DFT results

We ran PET-MAD-S 1.6 (machine-learned potential) on a neutral N interstitial in Sc6ZnAl5 [Cmmm] (36-atom cell, from the pure elements) and found that its E_form is -2.77 eV.
When S substituting for Se (site 1 of 3) in a sheet of W2Se3Te (8.33% S) is calculated with mBEEF (remark: doubtful), the ionisation energy is 5.43 eV.
We ran DFT (r2SCAN) on the (010) surface of FeCo6Ga5 [Cmmm] (18.1 Å film) and found that its total magnetic moment per atom is 0.61 Bohr magnetons per atom.
We ran DFT (r2SCAN) on ZrTiSi [P4/nmm] and found that its unit-cell parameter a is 3.797 Å and its unit-cell edge length c is 7.339 Å.
We ran DFT (PBEsol) on the (110) surface of Y3Co2Ni [P4/mmm] (7.0 Å film) and found that its work function is 3.56 eV.
We ran DFT (PBEsol) on BaPb₂C₂O₆F₂ [R3̄m] and found that its calculated band gap is 4.11 eV.
When Mn₄CuO₈(100) surface [C2/m] (11.3 Å film) is calculated with DFT (PBEsol), the work function is 4.34 eV.
We ran DFT (r2SCAN) on the (100) surface of Mg2LaPt2 [I4/mmm] (6.1 Å film) (remark: doubtful) and found that its density of states N(E) averaged over approximately EF ± 0.2 eV is 0.277 states/eV per atom.
When a neutral Rh vacancy in a sheet of RhTeCl (36-atom cell) is calculated with DFT (r2SCAN) (remark: doubtful), the ionisation energy is 5.66 eV.
When silver substituting for palladium (site 2 of 2) in YPd₄P₂ [C2/m] (1 in 16) is calculated with hybrid DFT (HSE06), the density of states N(E) averaged over approximately EF ± 0.4 eV is 0.302 states/eV per atom.
We ran DFT (r2SCAN) on FrKCl₂ [R3̄m] and found that its unit-cell parameter a is 4.700 Å and its unit-cell edge length c is 23.75 Å.
When a neutral missing gallium atom (site 2 of 3) in Y₂RuIr₃Ga₄ [P4̄m2] (30-atom cell) is calculated with DFT (r2SCAN), the mean radial shift ⟨Δr⟩ of the defect's first neighbours (negative if inward) is -0.717 Å and the largest host-atom relaxation distance is 0.725 Å.